crystal & theory & shortest Zr-O distance (centre to ligand) [Å] & longest Zr-O distance (centre to ligand) [Å] & intrinsic atomic orbital charge on the central Zr [e] & Bader charge on the central Zr [e] \\
\hline
gaseous Zr(OMe)3(OtBu) & PBE0-D3(BJ) & 1.923 & 1.926 & 1.60 & 2.65 \\